Simulation summary

formula  case  functional  remark  result
lone Si ad-atom on Ag(111)  -  transition-state theory on PBEsol with r2SCAN+rVV10's prefactor  the same calculation in r2SCAN+rVV10 missed its lab check on barriers  single-path hopping rate in the most favorable direction at 25 °C 9.5e+10 s⁻¹
crystalline SiO2 in the α-cristobalite form, (101) face, with 4.9 F atoms/nm²  reaction Si* + F* + Hdmae(g) → Si(dmae)* + HF(g) (dmae = 2-dimethylaminoethoxide) at a top Si atom (originally bonded to 3 O and 1 F), 1.63 nm² surface cell  ωB97M-V//r2SCAN+rVV10  not checked against measurements  ΔE_uptake of the ligand -0.16 eV
dissociative electron capture by gaseous TiCl(NH2)2 to give Ti(NH2)2⁻ and atomic chlorine  -  B2GP-PLYP-D3(BJ)//ωB97X-D3(BJ)  not checked against measurements; spin-contaminated  thermochemical threshold at 0 K 4.77 eV
stepped (000-1) surface of 4H-SiC (bilayer step height), all other surface sites capped by H  reaction SiCl2(g) → SiCl2* (addition to dangling bonds; the Si atom bridges the two sites) at an atom of a step's edge and the lower terrace's nearest (bare Si and bare C), 2.62 nm² surface cell  rev-vdW-DF2//r2SCAN+rVV10  not checked against measurements  product energy referenced to the separated reactants -3.87 eV
wurtzite AlN with Y on 8.33% of the cation sites, with the dopants filling whole columns along c  stress-free, Al44Y4N48 cell  r2SCAN  the same calculation in r2SCAN+rVV10 missed its lab check  ε∞,⊥ 4.46; high-frequency dielectric constant parallel to the c axis 4.55
an NbOI2-type monolayer of NbOI2  at +2% strain along the metal-oxygen chain axis with the other axis held, relaxed from a polar start  PBEsol  the same calculation in r2SCAN+rVV10 missed its lab check  polar displacement of the metals along the metal-oxygen chain axis 0.146 Å
pair of neutral Zn and Mo atoms in vacuum  lowest-energy electronic solution found, vs. two non-interacting atoms  scalar-relativistic CCSD(T)  not checked against measurements  energy relative to the separated atoms at R = 2.2 Å 0.712 eV; energy relative to the separated atoms at R = 2.4 Å 0.034 eV; energy relative to the separated atoms at R = 2.6 Å -0.222 eV
clean MgO(100) with adsorbed B2H6  0.71 intact molecules per nm²  RPBE-D3//r2SCAN+rVV10  not checked against measurements; at best metastable, as a reacted form is lower in r2SCAN+rVV10  adsorption energy (negative if bound) -0.46 eV
gas-phase reaction Al(C2H5)2Cp → Al(C2H5)Cp + C2H5  -  RPBE//PBE0-D3(BJ)  not checked against measurements  ΔH_rxn at 298 K 240.3 kJ mol⁻¹
bare Cu(111)  reaction MoO2Cl2 → MoO2Cl* + Cl*, 0.88 nm² cell  r2SCAN+rVV10  -  Bader charge on the reacting Mo atom in the transition state 2.00 e; Bader charge on the reacting Cl atom in the transition state -0.56 e
Mg-substituted polar orthorhombic Hf0.5Zr0.5O2 with Mg on 3.12% of cation sites and 1.56% of the O sites vacant to compensate it  coherently strained (111) film, 0% biaxial, disorder represented by one Zr16Hf15MgO63 quasirandom cell, single ferroelectric domain, 1-axis long, 3-axis parallel to the fluorite-referenced polarization  LDA  not checked against measurements  stiffness coefficient C11 392 GPa; stiffness coefficient C22 394 GPa; stiffness coefficient C33 387 GPa; stiffness coefficient C23 135 GPa; stiffness coefficient C13 128 GPa; stiffness coefficient C12 159 GPa
surface-bound CH2OH on silicon-terminated Mo3Si(110)  -  rev-vdW-DF2  -  net Bader charge of the adsorbate -0.63 e; Δφ on adsorption at 1.35 nm² per adsorbate -0.24 eV; harmonic ν_max of the adsorbate 3520 cm-1
reaction Mo((CH3)3CN)2(N(CH3)2)2(g) + 8 H2O(g) → Mo(s) + 2 CH3C(CH2)CH3(g) + 4 CO2(g) + 15 H2(g) + 2 N2(g)  -  ωB97M-V with measured sublimation enthalpies  this method missed its lab check  ΔHr at 298 K 4.20 eV
In-substituted polar orthorhombic ZrO2 with In on 6.25% of cation sites and 1.56% of the O sites vacant to compensate it  (001) film, -2% epitaxial strain, one Zr30In2O63 SQS supercell  r2SCAN+rVV10  not checked against measurements  ⟨ε^S⟩, static relative permittivity 23.2; εzz^S (static, z along the film normal) 26.5; mean electronic dielectric constant 5.00; static dielectric tensor component ε11 at fixed strain, with 1 along the long axis a 19.6; static dielectric constant along b at fixed strain 23.4; polar-axis (c) static dielectric constant, strain-clamped 26.5
P4mm PbTiO3(001) ferroelectric capacitor with SrO-terminated SrRuO3(001) top and bottom electrodes in short circuit  17 cation layers, TiO2-terminated, -1% biaxial strain, cubic perovskite SrRuO3 strained to match the film, abrupt interfaces, single domain, layers numbered from the interface the polarization points away from  r2SCAN+rVV10  not checked against measurements  average Bader charge of the cations in cation plane 13 2.31 e; average Bader charge of the cations in cation plane 14 1.44 e; average Bader charge of the cations in cation plane 15 2.31 e; average Bader charge of the cations in cation plane 16 1.43 e; average Bader charge of the cations in cation plane 17 2.28 e
Cl atom loss from gaseous MgClI to form MgI  -  PBE0-D3(BJ)//ωB97X-D3(BJ)  not checked against measurements  energy required to break the bond at T = 0 K 4.57 eV